Crystal & Theory & Remark & Result \\
\hline
the reaction H2O* → OH* + H* on Pt(111) & harmonic transition-state theory on rev-vdW-DF2 & this method missed its lab check on barriers & log10 of the forward rate constant in s⁻¹ (200 °C) 3.5; log10 of the forward rate constant in s⁻¹ (300 °C) 4.9; log10 of the forward rate constant in s⁻¹ (400 °C) 5.8; log10 of the backward rate constant in s⁻¹ (300 °C, per site at unit coverages) 10.5; log10 of the reaction probability per collision from the gas (300 °C) -6.6 \\
CHC(CF₃)O(a) → CC(CF₃)O(a) + H(a) on the Rh(111) facet & harmonic transition-state theory on rev-vdW-DF2 & this method missed its lab check on barriers & log10 of the forward rate constant in s⁻¹ (200 °C) 8.6; log10 of the forward rate constant in s⁻¹ (300 °C) 9.4; log10 of the forward rate constant in s⁻¹ (400 °C) 10.0; log10 of the backward rate constant in s⁻¹ (300 °C, per site at unit coverages) 8.2 \\
surface reaction TaBr₅(ads) + AlCl₂(ads) → TaBr₄(ads) + AlBrCl₂(ads) on Al-terminated Al₃Ta(110) & harmonic transition-state theory on RPBE//rev-vdW-DF2 & further bonds break past the saddle & log10 of the forward rate constant in s⁻¹ (200 °C, per site at unit coverages) 10.0; log10 of the forward rate constant in s⁻¹ (300 °C, per site at unit coverages) 10.4; log10 of the forward rate constant in s⁻¹ (400 °C, per site at unit coverages) 10.7; log10 of the backward rate constant in s⁻¹ (300 °C, per site at unit coverages) -2.0 \\
TiNBr₃(a) → TiNBr₂(a) + Br(a) on TiN(100)-N/Ti & harmonic transition-state theory on optB88-vdW//rev-vdW-DF2 & the same calculation in rev-vdW-DF2 missed its lab check on barriers & log10 of the forward rate constant in s⁻¹ (200 °C) 7.7; log10 of the forward rate constant in s⁻¹ (300 °C) 8.6; log10 of the forward rate constant in s⁻¹ (400 °C) 9.2; log10 of the backward rate constant in s⁻¹ (300 °C, per site at unit coverages) 9.4 \\
HCO(a) → CO(a) + H(a) on the Ni(111) facet & harmonic transition-state theory on rev-vdW-DF2 & this method missed its lab check on barriers & log10 of the forward rate constant in s⁻¹ (200 °C) 11.3; log10 of the forward rate constant in s⁻¹ (300 °C) 11.7; log10 of the forward rate constant in s⁻¹ (400 °C) 11.9; log10 of the backward rate constant in s⁻¹ (300 °C, per site at unit coverages) -0.4 \\
reaction TaH2(Cp)* → TaH2* + (Cp)* on Si-terminated TaSi2(10-12) & harmonic transition-state theory on rev-vdW-DF2 & this method missed its lab check on barriers; the surface itself rearranges; the path may rise further; the barrier may be far too high, as the path may not begin at the reactant's lowest pose; only an estimate, as no saddle converged & log10 of the forward rate constant in s⁻¹ (200 °C) -14.0; log10 of the forward rate constant in s⁻¹ (300 °C) -9.2; log10 of the forward rate constant in s⁻¹ (400 °C) -5.7; log10 of the backward rate constant in s⁻¹ (300 °C, per site at unit coverages) 7.6 \\
dissociation of Al(N(CH₃)₂)3Cl* into Al(N(CH₃)₂)2Cl* and N(CH₃)₂* on Al/Rh-terminated RhAl(110) & harmonic transition-state theory on RPBE//rev-vdW-DF2 & the barrier may be too low, as DFT didn't follow the whole path & log10 of the forward rate constant in s⁻¹ (200 °C) 4.5; log10 of the forward rate constant in s⁻¹ (300 °C) 5.9; log10 of the forward rate constant in s⁻¹ (400 °C) 6.9; log10 of the backward rate constant in s⁻¹ (300 °C, per site at unit coverages) -2.1 \\
cyclo[CH₂CH₂CH₂CH₂CH₂CH₂CH₂CH₂]_ads → cyclo[CH₂CH₂CH₂CH₂CH₂CH₂CH₂CH]_ads + H_ads at the copper (111) surface & harmonic transition-state theory on RPBE//rev-vdW-DF2 & the reactant is unbound in this method, so this means little & log10 of the forward rate constant in s⁻¹ (200 °C) -5.0; log10 of the forward rate constant in s⁻¹ (300 °C) -1.9; log10 of the forward rate constant in s⁻¹ (400 °C) 0.3 \\
the reaction PF2* → PF* + F* on Si-terminated IrSi(011) (axes b < a < c) & harmonic transition-state theory on RPBE//rev-vdW-DF2 & - & log10 of the forward rate constant in s⁻¹ (200 °C) 8.3; log10 of the forward rate constant in s⁻¹ (300 °C) 9.1; log10 of the forward rate constant in s⁻¹ (400 °C) 9.6; log10 of the backward rate constant in s⁻¹ (300 °C, per site at unit coverages) 0.2 \\
reaction Al(CH3CH(CH2)CH3)3F* → Al(CH3CH(CH2)CH3)2F* + CH3CH(CH2)CH3* on Al-terminated γ-TiAl(110) & harmonic transition-state theory on optB88-vdW//rev-vdW-DF2 & the same calculation in rev-vdW-DF2 missed its lab check on barriers & log10 of the forward rate constant in s⁻¹ (200 °C) 5.3; log10 of the forward rate constant in s⁻¹ (300 °C) 6.7; log10 of the forward rate constant in s⁻¹ (400 °C) 7.7; log10 of the backward rate constant in s⁻¹ (300 °C, per site at unit coverages) 6.5 \\
the reaction cyclo[CH(SiH)CHCHCHCH]* → cyclo[CH(Si)CHCHCHCH]* + H* on Ni/Si-terminated NiSi(010) (axes b < a < c) & harmonic transition-state theory on RPBE//rev-vdW-DF2 & - & log10 of the forward rate constant in s⁻¹ (200 °C) 7.3; log10 of the forward rate constant in s⁻¹ (300 °C) 8.4; log10 of the forward rate constant in s⁻¹ (400 °C) 9.1 \\
reaction SiH2Br* → SiHBr* + H* on Si-terminated ZrSi2(021) (axes c < a < b) & harmonic transition-state theory on RPBE//rev-vdW-DF2 & - & log10 of the forward rate constant in s⁻¹ (200 °C) 7.6; log10 of the forward rate constant in s⁻¹ (300 °C) 8.5; log10 of the forward rate constant in s⁻¹ (400 °C) 9.2; log10 of the backward rate constant in s⁻¹ (300 °C, per site at unit coverages) 5.3 \\